Calculated properties

alpha-Hg2MoO4 [C2/c] by DD-RSH-CAM with spin-orbit coupling => theoretical excess of the least direct gap over the band gap by DD-RSH-CAM 0.07 eV
Sr4IrO6 [R-3c], (11-20)-oriented surface by DFT (r2SCAN) => surface energy 0.90 J/m2
MnFeGa2 [Pmmm] by DFT (r2SCAN) => largest atomic moment 3.37 μB, magnetisation 0.00 T, size of the spin polarisation at Fermi level 0.00 %, lead of parallel spins over the best other order -73 meV per magnetic atom
Bi4O4Se3 [Cm] by r²SCAN+rVV10 => magnetic moment 0.00 μB/atom
Na2AgAlP2 [Ibam] by r²SCAN+rVV10 => density 3.47 g/cm³, energy above competing phases -8 meV/atom, cohesive energy 3.25 eV/atom
Sn5Se7 [C2/m], (001)-oriented surface by DFT (r2SCAN) => surface energy 0.11 J/m2
Mg2Pd3Au [P21/m] by r²SCAN+rVV10 => magnetic moment 0.00 μB/atom
Rb2HfSi3O9 [P63/m], (10-10) surface by band alignment in G0W0 (on r²SCAN's bands) => ionisation energy by G0W0 at the most stable face 8.62 eV, electron affinity by G0W0 at the most stable face 0.53 eV
SrPdAs [P63/mmc], (10-12)-oriented surface by DFT (r2SCAN) => surface energy 0.81 J/m2
ZrGe2O6 [P-31m] by G₀W₀@r²SCAN => theoretical excess of the least direct gap over the band gap by G0W0, before the exciton 0.22 eV
Cd2SiS4 [I-4] by r²SCAN+U, scaled to measurement => energy of Mn²⁺'s emission from r2SCAN+U 2.06 eV
Mg2In2Te5 [C2] by r²SCAN+rVV10 => density 4.84 g/cm³, energy above competing phases 21 meV/atom, cohesive energy 3.06 eV/atom
LiWRu2 [Fm-3m], neutral ruthenium vacancy by DFT (r2SCAN) => change of the net moment by a vacancy 0.00 μB
Ga3O3N [Imm2] by DFT (r2SCAN) => magnetic moment 0.00 μB/atom
LiNbN2 [R-3m], (0001)-oriented surface by DFT (r2SCAN) => surface energy 0.80 J/m2
Pd6Cu7 [I4/mmm] by DFT (r2SCAN) => density 10.55 g/cm³, energy above competing phases 1 meV/atom, cohesive energy 4.11 eV/atom, states at Fermi level 0.32 per eV per atom
KLiSi2O5 [P21] by r²SCAN+rVV10 (remark: or more) => hole mass in the heaviest direction 50 mₑ
BaCa2Au4 [Immm] by r²SCAN+rVV10 => volume 26.0 Å³/atom
Pb5ZrTi4O15 [Cmm2], neutral lead vacancy, under lead-rich conditions by DFT (r2SCAN) => formation energy 4.06 eV
SnC6P2H18Cl4 [P21/c], (001)-oriented surface by r²SCAN+rVV10 => surface energy 0.12 J/m2
PmSe [Fm-3m] by DFT (r2SCAN) => bulk modulus 81 GPa
In2SeS2 [I41/amd], no spin by DFT (r2SCAN) => formation energy -0.73 eV/atom
Nb2MoB2 [P4/mbm], (100)-oriented surface by DFT (r2SCAN) => surface energy 3.65 J/m2
V5SiC2 [Cmcm] by DFT (r2SCAN) => magnetic moment 0.00 μB/atom